| compound | space group | functional | calculated energy gap [eV] |
|---|---|---|---|
| tetragonal CaGd2S2F4 | I4/mmm | HSE06 hybrid DFT | 2.63 |
| monoclinic Zr2NbSe4 | C2/m | r2SCAN meta-GGA | 0.00 |
| monoclinic Mn2Nb2O7 | C2/m | HSE06 hybrid DFT | 3.56 |
| tetragonal CaY2Pd9 | P4/mmm | r2SCAN meta-GGA | 0.00 |
| rhombohedral NaLi2NpBr6 | R3 | HSE06 hybrid DFT | 3.83 |
| orthorhombic PuRuAsH2 | Cmcm | HSE06 hybrid DFT | 0.00 |
| half-Heusler HfRhAs | - | HSE06 hybrid DFT | 0.99 |
| tetragonal BaIr4In2Sn4 | I-42m | HSE06 hybrid DFT | 0.40 |